Computed values

a V_Si(H)_4 complex in the near-interface region of HfO2 on Si(001) (3.1 Å into the Si from interface 1, the upper (001) face of Si against HfO2) was studied in r²SCAN (remark: one site in one model; includes a wider rearrangement of the stack; not checked against measurements), where its binding energy of 4 H relative to free atoms (positive = bound), in charge state 0 before and after equals 11.83 eV and its energy gained on binding 4 isolated hydrogen atoms, Fermi level at the CBM of Si equals 11.83 eV.